## NbW3Mo4 [#47]
DFT-r2SCAN results
bandwidth of hyperbolic dispersion: 0.00 eV
average interband ε₂ between 800 and 2500 nm: 30

## Ca3Cu7Al2 [R-3m]
DFT-r2SCAN results
bandwidth of hyperbolic dispersion: 0.00 eV
average interband ε₂ between 800 and 2500 nm: 56

## PtAgAu2 [#8]
DFT-r2SCAN results
bandwidth of hyperbolic dispersion: 0.00 eV
average interband ε₂ between 800 and 2500 nm: 25

## Cu3TeS2 [#12]
DFT-r2SCAN results
bandwidth of hyperbolic dispersion: 0.00 eV
average interband ε₂ between 800 and 2500 nm: 27